compound & space group & functional & remark & energy of mixing from Cd2Sn2P3Sb and Cd2Pb2P3Sb in the C2 structure [meV/atom] \\
\hline
triclinic Cd2SnPbP3Sb & P1 & HSE06 & doubtful: it includes the strain energy of another functional's geometry & 0.292 \\